Computed values

The vanadium interstitial in silicon (charge 0, spin 5/2, about Td symmetry, nucleus: Si with 4 Si at 2.31 to 2.41 Å and 1 V at 2.49 Å, 2.49 Å from the atom with the most spin, mean of 4 alike) was studied in r2SCAN on HSE06 geometries (remark: the ground state is unsure; the isotropic part lacks core polarization), where its isotropic ²⁹Si hyperfine parameter A_iso equals 5.40 MHz and its silicon-29 dipolar hyperfine coupling constant (A∥ − A_iso)/2 equals 1.01 MHz.